Calculated properties

crystal, case, method, remark, result
Ge(100)(2×1) with two H atoms per dimer (one on each Ge), "etch step (*Ge)Ge(OH)3 + H2O(g) + NH3(g) → *GeH + Ge(OH)4(g) + NH3(g) (H2O breaking the last Ge-Ge back bond, with NH3 as the proton's relay; once the site has reacted with 2 H2O), 1.28 nm² cell", rev-vdW-DF2//r²SCAN+rVV10, not checked against measurements, co-adsorption energy of the two reactant molecules (negative if bound) -1.04 eV
a-Si3N4 with coverages of 4.3 nm⁻² for F and 4.3 nm⁻² for NH, "etch step (*N)2(*NH)SiF + HF(g) + H2O(g) → (*N)2SiF2···*NH2 + H2O(g) (HF adding across the Si-N back bond (to *NH), with H2O as the proton's relay), at the Si that starts bonded to F at 1.59, N at 1.69, N at 1.80 and N at 1.84 Å, 1.16 nm² cell", RPBE//r²SCAN+rVV10, "not checked against measurements; one patch of a glass that a learned potential made; one site of one small amorphous model; the surface is metastable, as it has a lower form", co-adsorption energy of the two reactant molecules (negative if bound) -0.70 eV
OH-terminated α-quartz SiO2(0001) (9.7 geminal silanols/nm²), "etch step (*O)SiF3 + HF(g) + NH3(g) → *OH + NH3(g) + SiF4(g) (HF breaking the last Si-O back bond, with NH3 as the proton's relay; once the site has reacted with 1 HF), 1.44 nm² cell", ωB97M-V//r²SCAN+rVV10 with a CCSD(T) cluster correction, not checked against measurements; a proton is already shared or passed in the adsorbed state, co-adsorption energy of both molecules before reaction (negative if bound) -1.06 eV